{"compound": "amorphous InGaZnO4", "system": "O atom (bonded to 1 In, 2 Ga and 1 Zn at 1.85 to 2.21 Å), defect-free, quenched sample 6", "method": "r²SCAN", "remark": "such values missed their lab check; a learned potential made the glass", "¹⁷O C_Q [MHz]": -1.99, "EFG asymmetry parameter η": 0.45}
{"compound": "non-crystalline In–Ga–Zn oxide with [In]:[Ga]:[Zn] = 2:1:1", "system": "O atom (bonded to 2 In, 1 Ga and 1 Zn; 3.46 Å from the defect) at an O vacancy holding one H (charge +1; as H on metal; the missing O was bonded to 3 In and 1 Zn; nearest metals In at 1.9 Å, In at 2.2 Å, In at 2.3 Å, Ga at 3.5 Å and Zn at 3.5 Å)", "method": "HSE06 on r²SCAN geometries", "remark": "such values missed their lab check; a learned potential made the glass; includes a lasting rearrangement of the glass", "¹⁷O C_Q [MHz]": 1.56}
{"compound": "non-crystalline In–Ga–Zn oxide with [In]:[Ga]:[Zn] = 5:1:6", "system": "O atom (bonded to 1 In, 1 Ga and 1 Zn; 1.54 Å from the defect) at interstitial H (charge -1; as a hydroxyl; nearest metals Zn at 2.4 Å, Zn at 2.5 Å, Zn at 2.5 Å, Ga at 2.7 Å and In at 2.8 Å)", "method": "HSE06 on r²SCAN geometries", "remark": "such values missed their lab check; a learned potential made the glass; it may ionize in a larger cell; metals trap two of the electrons, and in HSE06 such forms are almost never as stable as charge +1; includes a lasting rearrangement of the glass", "¹⁷O C_Q [MHz]": 3.20}
{"compound": "non-crystalline In–Ga–Zn oxide with [In]:[Ga]:[Zn] = 4:1:1", "system": "O atom (bonded to 3 In and 1 Zn; 3.84 Å from the defect) at interstitial H (charge -1; as H on metal; nearest metals In at 1.8 Å, Zn at 2.1 Å, In at 2.6 Å, Zn at 2.8 Å and In at 3.0 Å)", "method": "HSE06 on r²SCAN geometries", "remark": "such values missed their lab check; a learned potential made the glass; usually not the lowest form at this charge", "¹⁷O C_Q [MHz]": -2.12}
{"compound": "amorphous GaZnO_x (Ga/Zn = 1/2)", "system": "O atom (bonded to 1 Ga and 3 Zn; to 1 Ga and 2 Zn without the defect; 3.17 Å from the defect) at an O vacancy holding one H (charge -1; as H on metal; the missing O was bonded to 2 Ga and 2 Zn; nearest metals Ga at 1.8 Å, Zn at 2.6 Å, Zn at 2.8 Å, Zn at 3.3 Å and Zn at 3.4 Å)", "method": "LAK on r²SCAN geometries", "remark": "such values missed their lab check; a learned potential made the glass; metals trap two of the electrons, and in HSE06 such forms are almost never as stable as charge +1; includes a lasting rearrangement of the glass", "¹⁷O C_Q [MHz]": 3.14}
{"compound": "amorphous In-Zn oxide (In:Zn = 2:1)", "system": "O atom (bonded to 1 In and 2 Zn; to 2 In and 2 Zn without the defect; 3.34 Å from the defect) at an O vacancy (charge +2; the missing O was bonded to 3 In; nearest metals In at 2.2 Å, In at 2.4 Å, In at 2.6 Å, In at 3.2 Å and Zn at 3.3 Å)", "method": "HSE06 on r²SCAN geometries", "remark": "such values missed their lab check; a learned potential made the glass", "¹⁷O C_Q [MHz]": 4.43}
{"compound": "non-crystalline In–Ga–Zn oxide with [In]:[Ga]:[Zn] = 4:2:3", "system": "O atom (bonded to 3 In and 1 Zn; 2.90 Å from the defect) at interstitial H (charge -1; as H on metal; nearest metals Zn at 1.7 Å, Zn at 1.8 Å, In at 2.4 Å, In at 3.2 Å and Ga at 3.2 Å)", "method": "LAK on r²SCAN geometries", "remark": "such values missed their lab check; a learned potential made the glass; usually not the lowest form at this charge; includes a lasting rearrangement of the glass", "¹⁷O C_Q [MHz]": -1.32}
{"compound": "non-crystalline In–Ga–Zn oxide with [In]:[Ga]:[Zn] = 3:1:2", "system": "O atom (bonded to 2 In and 1 Zn; to 3 In and 1 Zn without the defect; 2.63 Å from the defect) at an O vacancy holding one H (charge -1; as H on metal; the missing O was bonded to 2 In and 2 Zn; nearest metals In at 1.3 Å, In at 1.7 Å, In at 2.8 Å, Zn at 3.8 Å and Ga at 3.8 Å)", "method": "HSE06 on r²SCAN geometries", "remark": "such values missed their lab check; a learned potential made the glass; metals trap two of the electrons, and in HSE06 such forms are almost never as stable as charge +1", "¹⁷O C_Q [MHz]": 5.48}
{"compound": "amorphous In-Ga-Zn oxide (In:Ga:Zn = 1:2:1)", "system": "O atom (bonded to 2 In and 1 Zn; 2.93 Å from the defect) at an O vacancy holding one H (charge +1; as H on metal; the missing O was bonded to 1 Ga and 3 Zn; nearest metals Zn at 1.7 Å, Zn at 1.9 Å, Zn at 2.1 Å, Ga at 2.7 Å and In at 3.5 Å)", "method": "HSE06 on r²SCAN geometries", "remark": "such values missed their lab check; a learned potential made the glass", "¹⁷O C_Q [MHz]": 6.03}
{"compound": "non-crystalline In–Ga–Zn oxide with [In]:[Ga]:[Zn] = 10:1:1", "system": "O atom (bonded to 4 In; to 3 In without the defect; 2.66 Å from the defect) at interstitial H (charge -1; as H on metal; nearest metals In at 1.8 Å, In at 2.1 Å, In at 2.8 Å, In at 2.8 Å and In at 2.8 Å)", "method": "HSE06 on r²SCAN geometries", "remark": "such values missed their lab check; a learned potential made the glass; usually not the lowest form at this charge", "¹⁷O C_Q [MHz]": 3.06}